Computed values

rev-vdW-DF2 predicts that atomic boron incorporated interstitially just below the Si-terminated (011) facet of PtSi (axes b < a < c, 1.3 B atoms/nm², most stable site 2.37 to 4.73 Å deep) (remark: a host atom moved far off its site) has a height of B above the clean surface's top atoms of -4.17 Å, a distance from B to the nearest Si of 2.01 Å, a distance from B to the nearest Pt of 2.11 Å and a Bader charge of B of -0.90 e.

rev-vdW-DF2 gives atomic boron occupying a subsurface interstice of silicon/titanium-terminated Ti<sub>5</sub>Si<sub>3</sub>(0001) (2.1 B atoms/nm², most stable site up to 2.15 Å deep) a height of B above the clean surface's top atoms of -1.28 Å, a distance from B to the nearest Ti of 2.16 Å and a Bader charge of B of -1.64 e.

rev-vdW-DF2 predicts that the transition state for diffusion of B into the Nb(110) surface (1.6 B atoms/nm², between its most stable site up to 2.15 Å deep and that 2.15 to 4.3 Å deep) has a height of B above the clean surface's top atoms of -2.80 Å, a distance from B to the nearest Nb of 2.13 Å and a Bader charge of B of -1.25 e.